α-cristobalite SiO2(101) with 4.9 single silanols per nm², band of the O-H stretch of weakly hydrogen-bonded OH bonded to Si (the lower in wavenumber of 2 such; one mode per cell) at the reacting site before the step O-HfCl3* + NH3 → O-HfCl2(NH2)* + HCl (earlier: HfCl4 binds at O-H and loses Cl as HCl), 1.6 nm² cell / rev-vdW-DF2 / average bond length for the stretching mode 0.981 angstrom
hydroxylated α-Al2O3(0001) with a bridging OH density of 15.3 nm⁻², band of the symmetric C-H stretch of CH3 bonded to Si (3 modes per cell) at the reacting site after the step O-H* + SiMe3Cl → O-SiMe3* + HCl, computational cell 1.4 nm² in area / r2SCAN+rVV10 (remark: the product may have lower forms) / average bond length for the stretching mode 1.095 angstrom / axial component of the bond's Cartesian interatomic force constant 29.8 eV/Å²
Si(100)-(2×1) with the dangling bond of each dimer atom saturated by H, band of the Si-H stretch of SiH bonded to three Si (3 modes per cell) at the reacting site after the step Si-H* + SiCl4 → Si-SiCl3* + HCl, computational cell 1.2 nm² in area / r2SCAN+rVV10 (remark: the product may have lower forms) / average bond length for the stretching mode 1.488 angstrom / axial component of the bond's Cartesian interatomic force constant 16.4 eV/Å²
β-Si3N4(0001) covered with NH2 (6.0 nm⁻²) and NH (6.0 nm⁻²), band of the antisymmetric N-H stretch of hydrogen-bonded NH2 bonded to Si (the lower in wavenumber of 2 such; 3 modes per cell) at the reacting site after the step N-MoF5* + NH3 → N-MoF4(NH2)* + HF (earlier: MoF6 binds at N-H and loses F as HF; one surface proton had also moved), computational cell 1.5 nm² in area / r2SCAN+rVV10 (remark: the product may have lower forms) / average bond length for the stretching mode 1.013 angstrom / axial component of the bond's Cartesian interatomic force constant 41.2 eV/Å² / hydrogen-bond length from H to F or N 2.18 Å
GaN(0001) covered by 3/4 ML OH + 1/4 ML H2O at Ga atop sites, band of the O-H stretch of weakly hydrogen-bonded OH bonded to Ga (5 modes per cell), computational cell 1.0 nm² in area / rev-vdW-DF2 (remark: the slab has an unscreened polarization field) / average bond length for the stretching mode 0.981 angstrom
clean Ru(0001) surface, band of the antisymmetric C-H stretch of CH3 bonded to Si (2 modes per cell) at the reacting site before the step Cl* + SiMe3* → SiMe3Cl (earlier: SiMe3Cl dissociates at its bond to Cl), computational cell 1.0 nm² in area / r2SCAN+rVV10 / average bond length for the stretching mode 1.094 angstrom / axial component of the bond's Cartesian interatomic force constant 30.3 eV/Å²
amorphous Si2N2O slab bearing 1.7 NH2, 3.4 OH and 3.4 NH per square nanometer of surface, band of the N-H stretch of hydrogen-bonded NH bonded to two Si (the lower in wavenumber of 2 such; one mode per cell), computational cell 1.2 nm² in area / r2SCAN+rVV10 (remark: one small patch, and a learned potential made the glass) / average bond length for the stretching mode 1.019 angstrom / axial component of the bond's Cartesian interatomic force constant 38.7 eV/Å² / hydrogen-bonded H···N separation 2.09 angstrom
OH-terminated amorphous InGaZnO4 (6.9 OH nm⁻²), band of the O-H stretch of OH bonded to two Zn (the lower in wavenumber of 2 such; one mode per cell), computational cell 1.2 nm² in area / PBEsol (remark: one small patch, and a learned potential made the glass) / average bond length for the stretching mode 0.976 angstrom
AlN(0001) covered by 3/4 ML OH + 1/4 ML H2O at Al atop sites, band of the O-H stretch of hydrogen-bonded OH2 bonded to Al (the highest in wavenumber of 6 such; one mode per cell), computational cell 1.0 nm² in area / PBEsol (remark: the slab has an unscreened polarization field) / average bond length for the stretching mode 1.010 angstrom
otherwise H-covered Ge(110), band of the Ge-H stretch of GeH bonded to three Ge (2 modes per cell) at the reacting site before the step GeH3* → GeH* + H2(g) (at two bonded surface atoms (Ge-GeH3 and Ge-H)), 1.4 nm² cell / PBEsol / average bond length for the stretching mode 1.553 angstrom
hydroxyl-terminated monoclinic HfO2(-111) with 2.3 terminal and 2.3 bridged OH per nm², band of the antisymmetric Hf-O stretch of O bonded to three Hf (mixed with the skeletal bend at Hf bonded to seven O; one mode per cell) at the reacting site after the step O-H* + HfI4 → O-HfI3* + HI, computational cell 1.3 nm² in area / r2SCAN+rVV10 (remark: the product may have lower forms) / average bond length for the stretching mode 1.993 angstrom / axial component of the bond's Cartesian interatomic force constant 12.1 eV/Å² / band composition (share of the assigned motion) 46 %
hydroxylated m-ZrO2(-111) with 4.5 bridging OH/nm², band of the symmetric Si-C stretch of CH3 bonded to Si (one mode per cell) at the reacting site after the step O-H* + SiMe3(NMe2) → O-SiMe3* + HNMe2, computational cell 1.3 nm² in area / rev-vdW-DF2 (remark: the product may have lower forms) / average bond length for the stretching mode 1.879 angstrom